Computed values

crystal; system; method; remark; result
initially bare rutile SnO2(110), after replacing 2.3 O per nm² by 2 Cl each; removal of one surface atom as SnCl4(g), 1.29 nm² cell; r2SCAN+rVV10; "not checked against measurements; an upper bound; sensitive to the slab's thickness"; E_removal (easiest site found, any ligands from the surface) 9.14 eV
gas-phase ion-pair formation e⁻ + VCl3(SMe) → VCl2(SMe)⁺ (rearranged) + Cl⁻ + e⁻; -; ωB97M-V//ωB97X-D3(BJ); not checked against measurements; thermochemical onset at 0 K 8.24 eV